## Mn_6/CH₃–Si(111) (one CH₃ on each top-layer Si atom), lowest in energy among the flat-lying isomers
r²SCAN+rVV10 results
remark: may include a change of the surface itself; its magnetic state differs between methods; the flat form isn't level
shortest Mn-Mn bond length in the cluster: 2.47 Å
distance to the nearest surface H atom: 2.61 Å
Q_Bader of the cluster: 0.24 e
cluster net spin magnetic moment from Hirshfeld analysis: 19.7 μB
energy to detach the cluster from the support with its shape held frozen (positive if bound): 0.71 eV